Simulation summary

With DFT-r2SCAN, we obtain for an O atom (bonded to 1 Ga and 3 Zn; to 1 In, 1 Ga and 2 Zn without the defect; 2.46 Å from the defect) at interstitial H (charge -1; as a hydroxyl; nearest metals Zn at 2.3 Å, Ga at 2.4 Å, Zn at 2.6 Å, Ga at 2.7 Å and Zn at 2.7 Å) in amorphous InGaZnO4 (remark: such values missed their lab check; a learned potential made the glass; the structure isn't a minimum in HSE06; it may ionize in a larger cell; metals trap two of the electrons, and in HSE06 such forms are almost never as stable as charge +1; includes a lasting rearrangement of the glass) a C_Q (e²qQ/h) of ¹⁷O of -3.30 MHz and an EFG asymmetry parameter η of 0.55.